Computed values

We ran r2SCAN+rVV10 on amorphous Ge34Se30Te26S10 (remark: a learned potential made the glass; this method failed its lab check; its conductivities tend to be low) and found that its Allen-Feldman thermal conductivity at 600 K is 0.145 W m-1 K-1. When a-SiO$_2$–ZnO (63 mol% SiO$_2$, 37 mol% ZnO) is calculated with r2SCAN+rVV10 (remark: a learned potential made the glass; this method failed its lab check; its conductivities tend to be low), the Allen-Feldman thermal conductivity at 600 K is 0.869 W m-1 K-1. We ran r2SCAN+rVV10 on a-C$_{72}$H$_{28}$ (mass density 2.498 g cm⁻³) (remark: a learned potential made the glass; the glass is under strong stress; this method failed its lab check; its conductivities tend to be low) and found that its Allen-Feldman thermal conductivity at 100 K is 0.424 W m-1 K-1, its Allen-Feldman thermal conductivity at 150 K is 0.779 W m-1 K-1, its Allen-Feldman thermal conductivity at 200 K is 1.13 W m-1 K-1, its Allen-Feldman thermal conductivity at 250 K is 1.45 W m-1 K-1, its Allen-Feldman thermal conductivity at 400 K is 2.16 W m-1 K-1 and its Allen-Feldman thermal conductivity at 500 K is 2.45 W m-1 K-1. When amorphous Al34Sn32In20Ga14 oxide is calculated with r2SCAN+rVV10 (remark: a learned potential made the glass; this method failed its lab check; its conductivities tend to be low), the Allen-Feldman thermal conductivity at 100 K is 0.408 W m-1 K-1, the Allen-Feldman thermal conductivity at 150 K is 0.564 W m-1 K-1, the Allen-Feldman thermal conductivity at 200 K is 0.677 W m-1 K-1, the Allen-Feldman thermal conductivity at 250 K is 0.759 W m-1 K-1, the Allen-Feldman thermal conductivity at 400 K is 0.893 W m-1 K-1 and the Allen-Feldman thermal conductivity at 500 K is 0.935 W m-1 K-1. When a-Ta$_2$O$_5$–SiO$_2$ (61.3 mol% Ta$_2$O$_5$, 38.7 mol% SiO$_2$) is calculated with r2SCAN+rVV10 (remark: a learned potential made the glass; this method failed its lab check; its conductivities tend to be low), the Allen-Feldman thermal conductivity at 600 K is 0.740 W m-1 K-1. When amorphous Hf80Mg12Sr8 oxynitride with 6% N is calculated with r2SCAN+rVV10 (remark: a learned potential made the glass; this method failed its lab check; its conductivities tend to be low), the Allen-Feldman thermal conductivity at 600 K is 0.942 W m-1 K-1. We ran r2SCAN+rVV10 on a-C$_{51}$Si$_{49}$ (mass density 2.469 g cm⁻³) (remark: a learned potential made the glass; the glass is under strong stress; this method failed its lab check; its conductivities tend to be low) and found that its Allen-Feldman thermal conductivity at 100 K is 0.505 W m-1 K-1, its Allen-Feldman thermal conductivity at 150 K is 0.788 W m-1 K-1, its Allen-Feldman thermal conductivity at 200 K is 0.984 W m-1 K-1, its Allen-Feldman thermal conductivity at 250 K is 1.12 W m-1 K-1, its Allen-Feldman thermal conductivity at 400 K is 1.31 W m-1 K-1 and its Allen-Feldman thermal conductivity at 500 K is 1.37 W m-1 K-1. We ran r2SCAN+rVV10 on a-SiO$_2$–Y$_2$O$_3$–La$_2$O$_3$–ZrO$_2$ (65 mol% SiO$_2$, 15.9 mol% Y$_2$O$_3$, 11.5 mol% La$_2$O$_3$, 7.6 mol% ZrO$_2$) (remark: a learned potential made the glass; this method failed its lab check; its conductivities tend to be low) and found that its Allen-Feldman thermal conductivity at 100 K is 0.380 W m-1 K-1, its Allen-Feldman thermal conductivity at 150 K is 0.504 W m-1 K-1, its Allen-Feldman thermal conductivity at 200 K is 0.587 W m-1 K-1, its Allen-Feldman thermal conductivity at 250 K is 0.645 W m-1 K-1, its Allen-Feldman thermal conductivity at 400 K is 0.744 W m-1 K-1 and its Allen-Feldman thermal conductivity at 500 K is 0.778 W m-1 K-1. We ran r2SCAN+rVV10 on amorphous Al52Si35Hf13 oxynitride with 50% N (remark: a learned potential made the glass; this method failed its lab check; its conductivities tend to be low) and found that its Allen-Feldman thermal conductivity at 600 K is 1.38 W m-1 K-1. We ran r2SCAN+rVV10 on a-Sb$_8$Te$_{82}$Se$_{10}$ (at.%) (remark: a learned potential made the glass; this method failed its lab check; its conductivities tend to be low) and found that its Allen-Feldman thermal conductivity at 600 K is 0.151 W m-1 K-1. When a-HfO$_2$–Y$_2$O$_3$–Al$_2$O$_3$ (62.1 mol% HfO$_2$, 19.3 mol% Y$_2$O$_3$, 18.6 mol% Al$_2$O$_3$) is calculated with r2SCAN+rVV10 (remark: a learned potential made the glass; this method failed its lab check; its conductivities tend to be low), the Allen-Feldman thermal conductivity at 100 K is 0.409 W m-1 K-1, the Allen-Feldman thermal conductivity at 150 K is 0.573 W m-1 K-1, the Allen-Feldman thermal conductivity at 200 K is 0.696 W m-1 K-1, the Allen-Feldman thermal conductivity at 250 K is 0.785 W m-1 K-1, the Allen-Feldman thermal conductivity at 400 K is 0.930 W m-1 K-1 and the Allen-Feldman thermal conductivity at 500 K is 0.975 W m-1 K-1. We ran r2SCAN+rVV10 on a-Y$_{0.83}$Si$_{0.17}$O$_{0.74}$N$_{0.56}$ (remark: a learned potential made the glass; this method failed its lab check; its conductivities tend to be low) and found that its Allen-Feldman thermal conductivity at 600 K is 0.965 W m-1 K-1.